HSE06 hybrid DFT predicts that Cr on B's site in BN in F-43m (charge 0, spin 3/2, about C2v symmetry, nucleus: N with 4 B at 1.53 to 1.57 Å, 3.99 Å from the atom with the most spin, mean of 2 alike) has a ¹⁴N principal hyperfine coupling constant (smallest in magnitude) of 1.69 MHz, a ¹⁴N HFC principal value Aii (second largest in magnitude) of 1.72 MHz, a largest-magnitude principal value of the ¹⁴N hyperfine tensor of 2.46 MHz and a core contribution to A_iso(¹⁴N) of -0.14 MHz.